{"formula": "cubic Rh", "sg": "Fm-3m, cubic", "case": "self-supporting film (orientation (111), thickness 3.95 nm), 18 atomic layers", "xc": "RPBE on rescaled r2SCAN geometries", "remark": "functionals differ widely on its moments", "density of states at the Fermi level [states/(eV atom)]": 1.45}
{"formula": "cubic W", "sg": "Im-3m, cubic", "case": "randomly distributed substitutional Mg on W sites, 12.0 per 100 lattice sites", "xc": "DFT-PBEsol", "density of states at the Fermi level [states/(eV atom)]": 0.51}
{"formula": "Ru₅₄Si₃₆O₁₀ in the amorphous state", "case": "melt-quenched", "xc": "LDA on PBEsol geometries", "remark": "its elements have begun to separate, so it may depend on the cell's size; a learned potential made the glass", "density of states at the Fermi level [states/(eV atom)]": 0.60}
{"formula": "cubic OsSi", "sg": "Pm-3m, cubic", "case": "suspended 0.81 nm diameter [100]-oriented nanowire, 12 atoms per repeat, as Os6Si6", "xc": "RPBE on rescaled r2SCAN geometries", "remark": "functionals differ widely on its moments; its moments gain little, and may vanish with more k-points", "density of states at the Fermi level [states/(eV atom)]": 0.976}
{"formula": "hexagonal TaSi₂", "sg": "P6₂22, hexagonal", "case": "suspended 0.83 nm diameter [2-1-10]-oriented nanowire, 18 atoms per repeat, as Ta6Si12", "xc": "PBEsol + non-self-consistent spin-orbit coupling on rescaled r2SCAN geometries", "remark": "partly reconstructed from the ideal cut", "density of states at the Fermi level [states/(eV atom)]": 0.292}
{"formula": "TiSi2", "sg": "Cmcm", "case": "free-standing 2.25 nm thick (010) film, 16 atomic layers, both faces Si-terminated and cut 1.99 Å above the next Ti layer", "xc": "DFT-r2SCAN", "density of states at the Fermi level [states/(eV atom)]": 0.379}
{"formula": "tetragonal CuAl₂", "sg": "I4/mcm, tetragonal", "case": "randomly distributed substitutional P on Al sites, 11.9 per 100 lattice sites, or 18% of the Al sites", "xc": "r2SCAN on PBEsol geometries", "remark": "many defects may have changed form on relaxing; not fully relaxed", "density of states at the Fermi level [states/(eV atom)]": 0.27}
{"formula": "orthorhombic RhSi", "sg": "Pnma, orthorhombic", "case": "self-supporting film (orientation (010), thickness 0.93 nm), 6 atomic layers", "xc": "DFT-r2SCAN", "density of states at the Fermi level [states/(eV atom)]": 0.356}
{"formula": "orthorhombic Ru₂Si", "sg": "Pnma, orthorhombic", "case": "suspended 0.93 nm diameter [010]-oriented nanowire, 21 atoms per repeat, as Ru14Si7", "xc": "PBEsol on rescaled r2SCAN geometries", "remark": "functionals differ widely on its moments", "density of states at the Fermi level [states/(eV atom)]": 0.758}
{"formula": "tetragonal NbAs", "sg": "I4₁md, tetragonal", "case": "self-supporting film (orientation (112), thickness 1.13 nm), 10 atomic layers, unlike faces with the top one Nb-terminated, with 3.2 Cl atoms/nm² adsorbed in an ordered layer on the top face", "xc": "RPBE on rescaled r2SCAN geometries", "remark": "functionals differ widely on its moments; another spin state competes", "density of states at the Fermi level (per atom of the conductor) [states/(eV atom)]": 0.587}